First-principles data

aqueous [BaCl(OH)(H2O)7], distorted tricapped trigonal prismatic, singlet by B3LYP-D4/C-PCM with no outer waters => O-H bond length of the most positive H 0.970 Å, zero-point energy 470.3 kJ/mol, coordination number of Ba 9
[Zn(C₆H₄N₃)(H₂O)₅]+ (solvent: water), octahedral, singlet, ligand bound by 1 ring N; ligand, in any protonation state: benzotriazole by B3LYP-D4/C-PCM with no outer waters => O-H bond length of the most positive H 0.971 Å, zero-point energy 573.6 kJ/mol, coordination number of Zn 6
aqueous [MoF2(OH)4]²⁻, octahedral, triplet by B3LYP-D4/C-PCM with no outer waters => O-H bond length of the most positive H 0.970 Å, zero-point energy 142.1 kJ/mol, coordination number of Mo 6
[Hg(C₂H₅NO₂)(OH)]+ (solvent: water), distorted T-shaped, singlet, ligand bound by 1 amine N and 1 carboxyl O, protonated at carboxyl O; ligand, in any protonation state: glycinate by B3LYP-D4/C-PCM with no outer waters => O-H bond length of the most positive H 0.978 Å, zero-point energy 250.5 kJ/mol, coordination number of Hg 3
aqueous [Co(NH3)(OH)(H2O)4]²⁺, octahedral, singlet by B3LYP-D4/C-PCM with no outer waters => O-H bond length of the most positive H 0.975 Å, zero-point energy 412.9 kJ/mol, coordination number of Co 6
aqueous [Cd(C2H3O2)(H2O)6]⁺, pentagonal bipyramidal, singlet, ligand bound by 1 carboxyl O; ligand, in any protonation state: acetate by B3LYP-D4/C-PCM with no outer waters => O-H bond length of the most positive H 0.972 Å, zero-point energy 512.4 kJ/mol, coordination number of Cd 7
aqueous [Co(C3H2O4)(H2O)4], octahedral, quartet, ligand bound by 2 carboxyl O; ligand, in any protonation state: malonate by B3LYP-D4/C-PCM with no outer waters => O-H bond length of the most positive H 0.971 Å, zero-point energy 399.6 kJ/mol, coordination number of Co 6
aqueous [ZrBr(OH)₃(H₂O)₂] complex, distorted octahedron, spin multiplicity 1 by B3LYP-D4/C-PCM with no outer waters => O-H bond length of the most positive H 0.971 Å, zero-point energy 220.9 kJ/mol, coordination number of Zr 6
aqueous [CrF3(H2O)3], octahedral, quartet by B3LYP-D4/C-PCM with no outer waters (remark: a structure keeps a stray imaginary mode) => O-H bond length of the most positive H 0.973 Å, zero-point energy 212.8 kJ/mol, coordination number of Cr 6
[Co(H₂O₂)(O₂)(H₂O)₄]+ (solvent: water), octahedral, quintet, ligand bound by 1 O and 1 OH, protonated at O and coordinated O; ligand, in any protonation state: peroxide by B3LYP-D4/C-PCM with no outer waters (remark: a ligand is largely a radical, so the oxidation state is only formal) => O-H bond length of the most positive H 0.972 Å, zero-point energy 347.0 kJ/mol, coordination number of Co 6
[MoOF₃(OH)₂]2− in water, oct., spin mult. 2 by B3LYP-D4/C-PCM with no outer waters => O-H bond length of the most positive H 0.970 Å, zero-point energy 89.2 kJ/mol, coordination number of Mo 6
[SbF₂(OH)₄]⁻(aq), octahedrally coordinated, singlet spin state by B3LYP-D4/C-PCM with no outer waters => O-H bond length of the most positive H 0.972 Å, zero-point energy 148.1 kJ/mol, coordination number of Sb 6
aqueous [Ba(C2H4NO2)(H2O)8]⁺, distorted tricapped trigonal prismatic, singlet, ligand bound by 1 carboxyl O; ligand, in any protonation state: glycinate by B3LYP-D4/C-PCM with no outer waters => O-H bond length of the most positive H 0.970 Å, zero-point energy 674.4 kJ/mol, coordination number of Ba 9
aqueous [ScF3(H2O)3], octahedral, singlet by B3LYP-D4/C-PCM with no outer waters => O-H bond length of the most positive H 0.971 Å, zero-point energy 201.5 kJ/mol, coordination number of Sc 6
aqueous [SnF3(OH)3]²⁻, octahedral, singlet by B3LYP-D4/C-PCM with no outer waters => O-H bond length of the most positive H 0.969 Å, zero-point energy 113.2 kJ/mol, coordination number of Sn 6
[Co(C₂F₃O₂)(H₂O)₅]+ (solvent: water), octahedral, quartet, ligand bound by 1 carboxyl O; ligand, in any protonation state: trifluoroacetate by B3LYP-D4/C-PCM with no outer waters => O-H bond length of the most positive H 0.971 Å, zero-point energy 395.9 kJ/mol, coordination number of Co 6